Computed values

| compound | symmetry | system | method | result |
|---|---|---|---|---|
| InSbTe3 | Cm | at 1 GPa | r²SCAN | density of states within about 0.2 eV of the Fermi energy 0.260 states/eV per atom |
| Fe2GaN | P21 | +1% biaxial strain in the (010) plane | GGA-PBEsol | net magnetic moment μ 0.47 μB per atom |